La-doped antipolar orthorhombic Pbca Hf0.5Zr0.5O2 with 12.5% La on the cation sites and 3.12% charge-compensating O vacancies on the O sites (polar-phase (111) in-plane lattice, ε∥ = +2%, this phase in its lowest-energy epitaxial orientation, single quasirandom Hf14Zr14La4O62 supercell) was studied in PBEsol (remark: not checked against measurements), where its pseudocubic short-axis length equals 5.124 Å, its intermediate edge length of the pseudocubic cell equals 5.188 Å and its pseudocubic long-axis length equals 5.303 Å.
Within LDA, vacancy-compensated C-doped tetragonal ZrO2 (P42/nmc), with C on 3.12% of anion sites and vacancies on 3.12% of O sites (Zr32C2O60 supercell, cell shape and volume relaxed to zero stress) (remark: not checked against measurements) is found to have a pseudocubic short-axis length of 5.043 Å, an intermediate edge length of the pseudocubic cell of 5.050 Å and a pseudocubic long-axis length of 5.079 Å.
polar orthorhombic (Pca21) ZrO2 with Ca on 6.25% of the cation sites and compensating vacancies on 3.12% of the O sites (clamped to the polar phase's (111) plane at 0% biaxial strain, in its own lowest orientation, one quasi-random Zr30Ca2O62 cell) was studied in r2SCAN (remark: not checked against measurements; the best-oriented polar phase is strongly distorted), where its pseudocubic short-axis length equals 5.106 Å, its intermediate edge length of the pseudocubic cell equals 5.159 Å and its pseudocubic long-axis length equals 5.235 Å.
monoclinic P21/c ZrO2 co-doped with Sc (3.12%) and V (3.12%) on the cation sublattice (zero stress, one Zr30ScVO64 special quasirandom structure (SQS)) was studied in PBEsol (remark: not checked against measurements), where its pseudocubic short-axis length equals 5.119 Å.
tetragonal (P42/nmc) ZrO2 with Y on 6.25% of the cation sites and W on 3.12% of the cation sites (stress-free, one quasi-random Zr29Y2WO64 cell) was studied in r2SCAN (remark: not checked against measurements), where its pseudocubic short-axis length equals 5.107 Å, its intermediate edge length of the pseudocubic cell equals 5.122 Å and its pseudocubic long-axis length equals 5.222 Å.
non-polar orthorhombic (Pbcn) HfO2 with Sc on 6.25% of the cation sites and P on 6.25% of the cation sites (stress-free, one quasi-random Hf28Sc2P2O64 cell) was studied in r2SCAN (remark: not checked against measurements), where its pseudocubic short-axis length equals 4.868 Å, its intermediate edge length of the pseudocubic cell equals 5.150 Å and its pseudocubic long-axis length equals 5.656 Å.
Within LDA, tetragonal (P42/nmc) Hf0.5Zr0.5O2 with N on 3.12% of the anion sites and F on 3.12% of the anion sites (stress-free, one quasi-random Hf16Zr16O60N2F2 cell) (remark: not checked against measurements; the tetragonal cell is distorted, and is tetragonal only on average) is found to have a pseudocubic short-axis length of 5.032 Å, an intermediate edge length of the pseudocubic cell of 5.044 Å and a pseudocubic long-axis length of 5.127 Å.
tetragonal (P42/nmc) Hf0.5Zr0.5O2 co-doped with 6.25 at.% Ba and 6.25 at.% W (cation basis) (zero stress, one Hf14Zr14Ba2W2O64 special quasirandom structure (SQS)) was studied in r2SCAN (remark: not checked against measurements; the tetragonal cell is distorted, and is tetragonal only on average), where its pseudocubic short-axis length equals 5.151 Å, its intermediate edge length of the pseudocubic cell equals 5.166 Å and its pseudocubic long-axis length equals 5.240 Å.
Within r²SCAN+rVV10, m-Hf0.5Zr0.5O2 (space group P21/c) with substitutional Al at 6.25% of cation sites and H at 3.12% of anion sites (zero stress, one Hf15Zr15Al2O62H2 special quasirandom structure (SQS)) (remark: not checked against measurements) is found to have a pseudocubic short-axis length of 5.117 Å, an intermediate edge length of the pseudocubic cell of 5.162 Å and a pseudocubic long-axis length of 5.269 Å.
Within PBEsol, non-polar orthorhombic (Pbcn) Hf0.75Zr0.25O2 with Ti on 6.25% of the cation sites (stress-free, one quasi-random Hf23Zr7Ti2O64 cell) (remark: not checked against measurements) is found to have a pseudocubic short-axis length of 4.903 Å, an intermediate edge length of the pseudocubic cell of 5.176 Å and a pseudocubic long-axis length of 5.688 Å.
Within r²SCAN+rVV10, tetragonal (P42/nmc) Hf0.5Zr0.5O2 with Al on 3.12% of the cation sites and P on 3.12% of the cation sites (stress-free, one quasi-random Hf15Zr15AlPO64 cell) (remark: not checked against measurements; the tetragonal cell is distorted, and is tetragonal only on average) is found to have a pseudocubic short-axis length of 5.055 Å, an intermediate edge length of the pseudocubic cell of 5.056 Å and a pseudocubic long-axis length of 5.191 Å.
Within PBEsol, antipolar orthorhombic (Pbca) HfO2 with Ca on 6.25% of the cation sites and compensating vacancies on 3.12% of the O sites (clamped to the polar phase's (001) plane at 0% biaxial strain, in its own lowest orientation, one quasi-random Hf30Ca2O62 cell) (remark: not checked against measurements) is found to have a pseudocubic short-axis length of 5.022 Å, an intermediate edge length of the pseudocubic cell of 5.073 Å and a pseudocubic long-axis length of 5.238 Å.
polar Pca2₁ orthorhombic Hf0.5Zr0.5O2 (polar-phase (011) in-plane lattice, ε∥ = +1%, this phase in its lowest-energy epitaxial orientation, single quasirandom Hf16Zr16O64 supercell) was studied in r²SCAN+rVV10 (remark: not checked against measurements), where its pseudocubic short-axis length equals 5.042 Å, its intermediate edge length of the pseudocubic cell equals 5.072 Å and its pseudocubic long-axis length equals 5.303 Å.
m-Hf0.5Zr0.5O2 (P21/c) with 1.56% Se on the anion sublattice (zero stress, one Hf16Zr16O63Se special quasirandom structure (SQS)) was studied in HSE06 (remark: not checked against measurements), where its pseudocubic short-axis length equals 5.150 Å, its intermediate edge length of the pseudocubic cell equals 5.232 Å and its pseudocubic long-axis length equals 5.283 Å.
tetragonal (P42/nmc) HfO2 co-doped with 9.38 at.% Ga and 9.38 at.% V (cation basis) (zero stress, one Hf26Ga3V3O64 special quasirandom structure (SQS)) was studied in HSE06 (remark: not checked against measurements; the tetragonal cell is distorted, and is tetragonal only on average), where its pseudocubic short-axis length equals 5.017 Å, its intermediate edge length of the pseudocubic cell equals 5.053 Å and its pseudocubic long-axis length equals 5.291 Å.
Within LDA, Ba-doped antipolar orthorhombic Pbca Hf0.5Zr0.5O2 with 3.12% Ba on the cation sites and 1.56% charge-compensating O vacancies on the O sites (polar-phase (001) in-plane lattice, ε∥ = -1%, this phase in its lowest-energy epitaxial orientation, single quasirandom Zr16Hf15BaO63 supercell) (remark: not checked against measurements) is found to have a pseudocubic short-axis length of 4.949 Å, an intermediate edge length of the pseudocubic cell of 5.073 Å and a pseudocubic long-axis length of 5.165 Å.